Compound; Case; Functional; Remark; Result
α-In₂Se₃-type monolayer of In₂Se₂Te (Se-In-Se-In-Te from the bottom); ref. polar phase with the 4-coordinated metal on the bottom, reversed-polarization state, fully relaxed lattice; LDA; "not checked against measurements; rough, as the gap is nearly or fully closed; the gap closes away from the polar form, so it's sensitive to the k-mesh"; ΔE relative to the polar phase 3.02 meV per 5-atom cell
inward hopping of F atoms at the CoSi₂(110) surface with Co/Si termination; 1.2 F atoms/nm², from the lowest-energy site within 2.15 Å below the surface to the lowest-energy site at a depth of 2.15–4.3 Å; r2SCAN+rVV10 on rescaled rev-vdW-DF2 geometries; "not checked against measurements; not the effective barrier, as the route passes a lower minimum that would trap the atom"; transition-state energy relative to the initial state, excluding zero-point energy 0.24 eV